Simulation summary

| compound | symmetry | system | functional | remark | top zone-centre optical mode [cm-1] |
|---|---|---|---|---|---|
| TiMoN<sub>2</sub> | Pmmn | - | PBEsol | without LO-TO splitting | 689 |
| BaSrCa<sub>2</sub>P<sub>2</sub>O | I4mm | +0.5% [001] uniaxial strain | MACE-MPA-0 (machine-learned potential) | without LO-TO splitting | 380 |